First-principles data

According to DFT-LDA, Hf3SnS4Se2Te2 in Cm (remark: doubtful: it includes the strain energy of another functional's geometry) has a mixing energy relative to Hf2S2SeTe and Sn2S2SeTe in the Pm structure of 20.48 meV per atom.
According to HSE, a neutral Li_{i} center in In2GaN3 in Cc (36-atom cell, chemical potentials of the pure elements) (remark: doubtful: it includes the strain energy of another functional's geometry) has an E_f of 1.0 eV.
According to r²SCAN, Ga substituting for Ag (site 2 of 2) in 4H-Ag in P63/mmc (6.25% Ga) has a unit cell dimension a of 2.896 Å, a cell parameter along the c axis of 9.466 Å, a mean dopant-site bond length (CN = 12) of 2.889 Å and a relative variation of the volume per atom of -0.689 %.
According to PET-OMat-S (machine-learned potential), MgZn7S4Se4 in P3m1 has a shear modulus (VRH average) of 27.01 GPa, an aggregate Young's modulus Y (VRH) of 70.49 GPa, an elastic modulus C11 of 99.19 GPa, an elastic modulus C12 of 45.16 GPa, an elastic modulus C13 of 34.49 GPa and an elastic modulus C33 of 114.8 GPa.